Simulation summary

With r²SCAN, we obtain for BaZnGa2Si [Imm2] an average Bader volume per Ba atom of 25.2 Å3, an average Bader volume per Zn atom of 17.8 Å3, an average Bader volume per Ga atom of 20.2 Å3 and an average Bader volume per Si atom of 23.6 Å3.
Calculations on SrZrNbIr2 [I-4m2] with r²SCAN yield a stiffness coefficient c11 of 195 GPa, a stiffness coefficient c12 of 117 GPa, a stiffness coefficient c13 of 96.9 GPa, a stiffness coefficient c33 of 179 GPa, a stiffness coefficient c44 of 39.5 GPa and a stiffness coefficient c66 of 67.2 GPa.
With r²SCAN, we obtain for YHfPt [Pnma] a reflectance at a wavelength of 450 nm of 38 %, a reflectance at a wavelength of 550 nm of 45 %, a reflectance at a wavelength of 633 nm of 50 % and a reflectance at a wavelength of 650 nm of 50 %.
With r²SCAN, we obtain for Mg8Au6Al [R-3] a stiffness coefficient c11 of 120 GPa, a stiffness coefficient c12 of 62.7 GPa, a stiffness coefficient c13 of 51.1 GPa, a stiffness coefficient c33 of 131 GPa, a stiffness coefficient c44 of 41.4 GPa and a stiffness coefficient c14 of 0.2 GPa.
Calculations on Sr2RhIrIn4 [Amm2] with r²SCAN yield a compression modulus of 58 GPa.
With r²SCAN, we obtain for Ta5AlGe2 [I4/mcm] an interband contribution to ε2 at 3 eV of 15 and an interband contribution to ε2 at 5 eV of 12.
Calculations on KMg2Cl5 [Cmcm] with r²SCAN yield a shortest Mg–Cl distance of 2.43 Å and a shortest K–Cl distance of 3.09 Å.
With r²SCAN, we obtain for NbPd3Pt4 [I4/mmm] a ħω_p of 3.98 eV, an rms Fermi velocity ⟨v_F²⟩^(1/2) of 3.78 ×10⁵ m/s, a bulk resistivity × electron mean free path of 13.3 ×10⁻¹⁶ Ω m², a lowest Drude plasma frequency of 3.00 eV, a largest principal plasma frequency of 4.39 eV and a figure of merit ρλ along the optimal transport axis of 11.3 ×10⁻¹⁶ Ω m².